{"formula": "V2PtN", "sg": "Cmcm", "xc": "r²SCAN", "electrons per atom (filled shells, V 3d)": 3.7, "band centre from the Fermi level (filled shells, V 3d) [eV]": -2.74, "electrons per atom (filled shells, Pt 5d)": 8.8, "band centre from the Fermi level (filled shells, Pt 5d) [eV]": -4.15, "electrons per atom (filled shells, N 2p)": 4.1, "band centre from the Fermi level (filled shells, N 2p) [eV]": -6.50}
{"formula": "LiPa2TaO8", "sg": "Cmmm", "xc": "r²SCAN", "volume [Å³/atom]": 13.6}